{"formula": "AgCd2InS4", "sg": "Cm", "xc": "HSE06", "calculated E_g [eV]": 1.26}
{"formula": "stoiberite (Cu₅V₂O₁₀)", "xc": "r²SCAN+U", "formation energy from the elements [eV atom⁻¹]": -1.44}
{"formula": "X2-scandium oxyorthosilicate", "xc": "r²SCAN", "ε_∞": 3.62, "lowest zone-center optical phonon frequency [cm^-1]": 116, "ω_max(Γ) with LO–TO splitting [cm^-1]": 1051, "mean wavenumber of the polar vibrational modes [cm^-1]": 230, "smallest principal static dielectric constant": 10.6}
{"formula": "Ti₄Mn₃Pt", "sg": "#47", "xc": "r²SCAN, from the optical spectrum", "plasma frequency of the conduction electrons [eV]": 3.98}